r²SCAN on HSE06 geometries run on wurtzite GaN [P63mc], B on Ga's site next to a vacancy of Ga, charge -2, spin 1/2, about C1 symmetry, nucleus: Ga with 4 N at 1.92 to 2.00 Å, 3.26 Å from the atom with the most spin (remark: the isotropic part lacks core polarization; in a test radical the isotropic part was over 25% off the all-electron value) finished: gallium-69 contact hyperfine constant = -6.44 MHz, ⁶⁹Ga anisotropic hyperfine parameter b (A∥ = a + 2b) = 0.59 MHz
r²SCAN on HSE06 geometries run on monoclinic Ga₂O₃, nearest-neighbor F_O–N_O pair, charge +1, spin 1/2, on the O site with 3 Ga at a mean 1.91 Å and the O site with 3 Ga at a mean 1.87 Å, about C1 symmetry, nucleus: Ga with 4 O at 1.83 to 1.89 Å, 3.41 Å from the atom with the most spin (remark: the isotropic part lacks core polarization; in a test radical the isotropic part was over 25% off the all-electron value) finished: gallium-69 contact hyperfine constant = -8.16 MHz, ⁶⁹Ga anisotropic hyperfine parameter b (A∥ = a + 2b) = 0.43 MHz